First-principles data

compound; case; functional; remark; result
M-phase (P21/c) Hf0.5Zr0.5O2 (100) film with 6 layers of metal ions and vacuum on both sides; Hf and Zr in alternate planes, 1×2 cell, bare; r2SCAN+rVV10; not checked against measurements; "effective coordination number in cation layer 1 (counted from the surface, mean of both faces) 5.2; effective coordination number in cation layer 2 (counted from the surface, mean of both faces) 6.7; effective coordination number in cation layer 3 (counted from the surface, mean of both faces) 6.8"
isolated slab with 12 metal-atom layers built from bulk P42/nmc HfO2 in the (001) orientation; indexed on a 3.6 × 3.6 × 5.2 Å cell, bare; r2SCAN+rVV10; not checked against measurements; "effective coordination number in cation layer 1 (counted from the surface, mean of both faces) 4.6; effective coordination number in cation layer 2 (counted from the surface, mean of both faces) 5.9; effective coordination number in cation layer 3 (counted from the surface, mean of both faces) 6.4; effective coordination number in cation layer 4 (counted from the surface, mean of both faces) 6.6; effective coordination number in cation layer 5 (counted from the surface, mean of both faces) 6.7; effective coordination number in cation layer 6 (counted from the surface, mean of both faces) 6.7"
a free-standing (011) film of 8 cation layers cut from monoclinic (P21/c) ZrO2; at -1.5% biaxial strain, bare; r2SCAN+rVV10; not checked against measurements; "effective coordination number in cation layer 1 (counted from the surface, mean of both faces) 5.1; effective coordination number in cation layer 2 (counted from the surface, mean of both faces) 6.1; effective coordination number in cation layer 3 (counted from the surface, mean of both faces) 6.7; effective coordination number in cation layer 4 (counted from the surface, mean of both faces) 6.7"